{"compound": "BaW2O6", "space_group": "C2/m", "method": "r2SCAN+U", "remark": "the magnetic order is undecided", "magnetization M [μ_B/atom]": 0.22}
{"compound": "Cd2Sn2SbP3", "space_group": "C2", "method": "AMSET without the carriers' screening of phonons (r2SCAN's bands fitted to HSE06's, with spin-orbit coupling)", "hole mobility at p = 10¹⁹ cm⁻³ and 600 K (AMSET) [cm²/Vs]": 57}
{"compound": "Lu2ZnN", "space_group": "Cmcm", "method": "Ziman's formula (on r2SCAN's electron-phonon coupling, with PBEsol's spin-orbit correction)", "(1/ρ)(dρ/dT) of the phonon-limited resistivity at room temperature in r2SCAN with any SOC correction [% per K]": 0.378}
{"compound": "SrBi3Fe3TiO12", "space_group": "R3", "method": "r2SCAN+U, Reuss's bound at 300 K", "K_R (300 K, r2SCAN+U) [GPa]": 105.0}